First-principles data

- MgS(100) covered by Al(100): r2SCAN+rVV10 with HSE06 band edges (remark: this method failed a lab check: a barrier's change between two metals on one substrate) φ_Bn 1.72 eV, φ_Bp 2.11 eV